First-principles data

1. reaction Ir(C2H4)2(acac)* + O* → Ir(CH3C(O)CC(CH3)O)(C2H4)2* + OH* on Ir(111), acac: acetylacetonate: rev-vdW-DF2 (remark: the barrier may be too low, as DFT didn't follow the whole path) C-H bond length in the transition state (breaking bond) 1.48 Å, H-O separation at the saddle point for the nascent bond 1.15 Å, transition-state imaginary-mode wavenumber with immobile slab atoms, sign dropped 1084 1/cm, Bader charge on the adsorbate in the transition state (net) -0.65 e, E_ZPE(TS) − E_ZPE(IS) -0.17 eV